First-principles data

We ran r²SCAN molecular dynamics on the recoil ejection of TiO from the surface of initially clean TiN(100) with 2.8 O atoms added per nm² (single trajectory, recoil energy 7.482 eV, whole TiO group kicked along the outward surface normal, 5 Ti–N bonds to the surface, group's Ti atom 1.65 Å below the topmost atom, 0.71 nm² cell, 0 K) and found that its spin magnetic moment within the atom-centered spheres of the TiO at 12.71 fs into the trajectory is 0.00 μB, its spin magnetic moment within the atom-centered spheres of the TiO at 23.52 fs into the trajectory is 0.48 μB, its spin magnetic moment within the atom-centered spheres of the TiO at 39.5 fs into the trajectory is 0.79 μB, its spin magnetic moment within the atom-centered spheres of the TiO at 59.15 fs into the trajectory is 0.96 μB, its spin magnetic moment within the atom-centered spheres of the TiO at 90.02 fs into the trajectory is 1.08 μB and its spin magnetic moment within the atom-centered spheres of the TiO at 132.13 fs into the trajectory is 1.11 μB.